First-principles data

We ran r2SCAN on HSE06 geometries on a H–Al defect pair (H_i–Al_La) in A-La2O3 (charge 0, spin 1/2, about C1 symmetry, nucleus: La with 7 O at 2.33 to 2.75 Å, 3.86 Å from the atom with the most spin) (remark: this charge is never the stable one; the cell is far too small for this state; the isotropic part lacks core polarization) and found that its ¹³⁹La Fermi contact hyperfine coupling is 21.5 MHz and its anisotropic HF constant b of ¹³⁹La (defined by A∥ = a + 2b) is -0.38 MHz.